According to SG4, TaW2Mo3 (P4/mmm) has an electronic density of states near the Fermi level (within about 0.4 eV) of 0.497 states/eV per atom.
At the r2SCAN meta-GGA level, a neutral vacant Ag site (Va_Ag) (5-fold site) in Sr2Ag3InGa4 (P-4m2) (periodic cell with 30 atoms) shows an average outward breathing displacement of the defect's nearest neighbours of -0.229 angstrom and a maximum displacement of a host atom from its unrelaxed position of 0.327 angstrom.
At the rMS-RPBEl level, a neutral Si vacancy (site 3 of 5) in Si5C3 (P3m1) (32-atom cell, Si-rich) (remark: doubtful: it includes the strain energy of another functional's geometry) shows a ΔEf of -2.26 eV.
At the DFT-LDA level, Hf2Pd (Fd-3m) shows an electronic density of states near the Fermi level (within about 0.4 eV) of 1.112 states/eV per atom.
At the DFT-LDA level, Mn substituting for Si (Mn_Si) in NiSi (Pmmn) (sublattice concentration 1/16) shows an electronic density of states near the Fermi level (within about 0.4 eV) of 0.295 states/eV per atom, a spin polarization around the Fermi energy of -11.79 %, a total spin magnetic moment of the cell of 3.961 μB and a largest on-site spin moment of 3.166 μB.
According to MS1, the TaIr3 (0001) surface (R-3m) (thickness t = 11.1 Å) (remark: doubtful: it includes the strain energy of another functional's geometry) has a specific surface energy of 2.97 J m-2.
According to HSE06 hybrid DFT, the Mg2AuGaSe4 (100) surface (I-42m) (thickness t = 5.9 Å) has a calculated E_gap of 2.51 eV.
According to r2SCAN meta-GGA, CaSn2Bi2 (Cmcm) (remark: doubtful: it includes the strain energy of another functional's geometry) has an E_form of -0.24 eV atom⁻¹.
At the r²SCAN+SOC level, a neutral Pd interstitial in LaPdGa (P-6m2) (36-atom cell, from the pure elements) (remark: doubtful: it includes the strain energy of another functional's geometry) shows a ΔEf of 0.20 eV.
According to DFT (PBEsol), Fe substituting for Ni (8-fold site) in YbNi5 (P6/mmm) (1 in 30) has a cell parameter a of 4.812 angstrom, a lattice constant c of 3.889 angstrom, an average nearest-neighbor distance at the 8-coordinate dopant site of 2.383 angstrom and a relative variation of the volume per atom of 0.311 %.
According to HSEsol, Ta7Mo (P2/m) has an electronic density of states near the Fermi level (within about 0.4 eV) of 0.914 states/eV per atom.
According to r2SCAN meta-GGA, a neutral vacant Fe site (Va_Fe) (site 3 of 6) in Fe14CoGe (Cmmm) (periodic cell with 32 atoms) has an electronic density of states near the Fermi level (within about 0.4 eV) of 0.582 states/eV per atom, a spin polarization around the Fermi energy of -44.91 %, a total spin magnetic moment of the cell of 75.54 μB and a largest on-site spin moment of 2.955 μB.
At the r²SCAN+rVV10 level, Mg substituting for W (Mg_W) in Ba3W2O9 (R-3c) (sublattice concentration 1/4) shows a calculated maximum bandgap in the neighbourhood of the Fermi energy of 2.500 eV and a calculated highest occupied to lowest unoccupied eigenvalue gap of 0.197 eV.
According to r²SCAN+rVV10, a neutral Pd-on-Au antisite (Pd_Au) in CrPdAu2 (P4/mmm) (periodic cell with 32 atoms) has an electronic density of states near the Fermi level (within about 0.4 eV) of 0.650 states/eV per atom, a spin polarization around the Fermi energy of 73.34 %, a total spin magnetic moment of the cell of 33.33 μB and a largest on-site spin moment of 3.869 μB.
According to PBEsol+DMFT, a neutral vacant La site (Va_La) in La2Ni2Sn (P4/mbm) (periodic cell with 30 atoms) has a maximum long-time d-shell magnetic moment in the paramagnetic phase of 0.110 μB and a maximum instantaneous local moment of a d shell of 1.004 μB.
At the HSE12s level, Sb substituting for S (Sb_S) (next to 2 Te and 1 Zr) in a sheet of ZrTeS4 (sublattice concentration 1/48) shows a total spin magnetic moment of the cell of 1 μB and a largest on-site spin moment of 0.443 μB.